## amorphous 3:1:2 indium-gallium-zinc oxide, O atom (bonded to 2 In and 2 Zn; 3.14 Å from the defect) at an O vacancy holding one H (charge +1; as H on metal; the missing O was bonded to 1 In, 1 Ga and 2 Zn; nearest metals Zn at 2.0 Å, Zn at 2.0 Å, In at 2.5 Å, Ga at 2.9 Å and Ga at 3.2 Å)
r2SCAN results
remark: such values missed their lab check; a learned potential made the glass
C_Q(¹⁷O): -1.90 MHz
EFG tensor asymmetry: 0.49

## complexation equilibrium [Ni(H₂O)₆]²⁺ + HS⁻ ⇌ [Ni(HS)(H₂O)₅]⁺ + H₂O in water, ligand, in any protonation state: sulfide
ωB97M-V/SMD//B3LYP-D4 with no outer waters results
remark: this method missed its lab check; the method's mean absolute error on like measurements is 8.1 log units
log stability constant (log₁₀ K) at 25 °C: 10.6
standard reaction Gibbs energy at 25 °C: -60.4 kJ mol⁻¹

## sublimation 1/2 Ti2(C10H15N)2(NMe2)4(s) → TiC14H27N3(g) (C10H15N has SMILES [N-2]C12CC3CC(CC(C3)C1)C2), crystalline molecular solid, P21/c symmetry, primitive-cell Z = 2
PBE0-D4//rev-vdW-DF2 results
remark: the same calculation in rev-vdW-DF2 missed its lab check on differences between like compounds
static energy of sublimation ΔE_sub, phonons and molecular vibrations excluded: 278.7 kJ mol⁻¹
ΔH_sub(298 K) estimated as ΔE_static − 2RT: 273.8 kJ mol⁻¹

## gas-phase reaction Bi(OEt)3 → BiH(OEt)2 + MeCHO
ωB97M-V//PBE0-D3(BJ) results
remark: not checked against measurements
ΔH(298 K) of reaction: 103.2 kJ mol⁻¹
ΔG (298 K, 1 bar): 51 kJ mol⁻¹
ΔG (500 K, 1 bar): 14 kJ mol⁻¹
ΔG (700 K, 1 bar): -24 kJ mol⁻¹

## Si at the coincidence interface of Cu(111) with Ta-terminated WC-type TaN(0001), substituting on the most open Cu site, one solute atom per 0.66 nm², matched at 4:3 surface cells, rotated by 30°, TaN strained by -0.6% and -0.6%
r2SCAN results
remark: not checked against measurements; an idealized interface, with no sites tried inside the TaN
segregation energy relative to a substitutional site in bulk Cu (negative = favorable segregation): -0.31 eV

## decomposition of surface-bound CHCNH₂ to surface-bound CCNH₂ and hydrogen adatom on Co(0001)
RPBE//rev-vdW-DF2 results
activation energy from the adsorbed reactant: 1.01 eV
TS energy vs. gas-phase reactant: -1.10 eV

## TiCpCl3 adsorbed on N/Ti-terminated TiN(100)
RPBE//rev-vdW-DF2 results
remark: the same calculation in rev-vdW-DF2 missed its lab check on binding energies
harmonic free energy of adsorption at 10 Pa and 200 °C: 0.52 eV
harmonic free energy of adsorption at 10 Pa and 300 °C: 0.79 eV
harmonic free energy of adsorption at 10 Pa and 400 °C: 1.05 eV

## the gas-phase dissociative electron attachment e⁻ + IrClBr → IrBr⁻ + Cl
ωB97M-V//ωB97X-D3(BJ) results
remark: not checked against measurements; a ground state's spin is unsure
Eth (thermochemical, 0 K): 2.04 eV

## 3C-carborundum, complex formed by an O-on-C substitution and a vacant Si site, 3C phase, net charge +1, total spin 3/2, approximate point group C3v
DD-PBE0 on HSE06 geometries results
remark: a state with opposed spins is lower; not HSE06's ground state
integrated spin density summed over all C sites: 2.80 electrons
integrated spin density summed over all O sites: 0.02 electrons
integrated spin density summed over all Si sites: 0.18 electrons

## perovskite SrTiO₃:Mg,W (1 Mg_Ti + 1 W_Ti per 4 f.u.), minimum-energy configuration among those sampled, fully optimized, P1̄ symmetry, a ≤ b ≤ c in pseudocubic notation
LDA results
remark: the same calculation in r2SCAN+rVV10 missed its lab check; omits the quantum motion that keeps real SrTiO3 non-polar
soft-mode wavenumber along a: 82 cm^-1
soft-mode frequency along the b axis: 82 cm^-1
soft phonon frequency for polarization along c: 101 cm^-1
soft-mode dielectric strength normalised to the sum over all polar phonons (E ∥ a): 0.24
b-axis soft-mode contribution normalized to the b-axis ionic dielectric constant: 0.15
fraction of the c-axis ionic permittivity due to the soft mode: 0.69

## HfSiO4 (space group I41/amd), P on Si's site next to interstitial H, in its lowest form at each charge
r2SCAN results
remark: not checked against measurements
relaxation volume for q = -2, EF at the VBM: 7.3 Å3
charge-state -2 relaxation volume, Fermi level pinned to the conduction band edge: -0.7 Å3
change in formation energy per unit tensile biaxial strain in the (001) plane for charge state -2 with the Fermi level at the valence band maximum: 1 meV/%
strain sensitivity of the defect formation energy under [100] uniaxial tensile stress, signed minimum over orientations (q = -2, Fermi level at VBM): -11 meV/%
formation energy change per unit tensile strain under [100] uniaxial stress, highest value over orientations, q = -2, EF at the valence band maximum: 12 meV/%

## decomposition of surface-bound CH₃NHCH to surface-bound CH₃NHC and hydrogen adatom on W(110)
rev-vdW-DF2 results
remark: this method missed its lab check
activation energy from the adsorbed reactant: 0.27 eV

## gas-phase dissociation SiMe3(SH) → SiMe2(SH) + CH3
r²SCAN-D4//ωB97X-D3(BJ) results
remark: not checked against measurements
0 K bond dissociation energy: 3.54 eV

## gas-phase dissociation InMe3(OH2) → InMe3 + H2O
PBE0-D3(BJ)//ωB97X-D3(BJ) results
remark: not checked against measurements
0 K bond dissociation energy: 0.36 eV

## amorphous-phase Ta₂Si, structure obtained by quenching the liquid
r²SCAN on PBEsol geometries results
remark: a learned potential made the glass
N(EF): 0.50 states/(eV atom)
energy above the I4/mcm crystal: 0.340 eV/atom

## decomposition of surface-bound CH₃C(CH)OH to surface-bound CH₂C(CH)OH and hydrogen adatom on Ni(111)
optB88-vdW//rev-vdW-DF2 results
remark: not checked against measurements
ΔE of reaction with adsorbates at infinite separation: -0.02 eV